Simulation summary

the ordered MgIn0.8Al0.2 (110) surface (No. 123) (film 4.5 angstroms in thickness) was studied in HSE06, where its work function φ equals 3.80 eV. Within HSE12s, the V5Mo4Rh (101) surface (No. 123) (film 11.9 angstroms in thickness) is found to have a work function φ of 3.55 eV. The (100) surface of PdNi4 (C2/m) (7.2 Å film) was studied in rMS-RPBEl, where its work function φ equals 4.41 eV. The (101) surface of WNi4 (I4/m) (11.9 Å film) was studied in r²SCAN, where its work function φ equals 4.76 eV. the TiVC (11-20) surface (No. 160) (film 4.5 angstroms in thickness) was studied in v2-sregTM, where its work function φ equals 3.43 eV. Within HSE06, a Sn substitutional on Sb in a sheet of Cu2Sb2S5 (1/8 substitution) (remark: doubtful) is found to have a work function φ of 6.29 eV. Within r²SCAN+SOC, the Au3In4Sn2 (100) surface (No. 119) (film 7.0 angstroms in thickness) (remark: doubtful: the cell's symmetry or starting geometry may have kept it from a lower structure) is found to have a work function φ of 4.35 eV. Within r²SCAN+D3(BJ)-ATM, the Au2In (101) surface (No. 140) (film 11.4 angstroms in thickness) is found to have a work function φ of 4.60 eV. Within HSE12s, the (001) surface of MnPt3Cu (Cmcm) (3.9 Å film) (remark: not the ground state) is found to have a work function φ of 4.95 eV. The (010) surface of RuIrCo3 (Imm2) (3.5 Å film) was studied in HISS (remark: doubtful), where its work function φ equals 4.40 eV. Within HSE06, the (100) surface of Ru6Pt (C2/m) (13.3 Å film) is found to have a work function φ of 4.65 eV. The (100) surface of AgSbSe3 (C2/m) (20.4 Å film) was studied in PBEsol, where its work function φ equals 5.23 eV.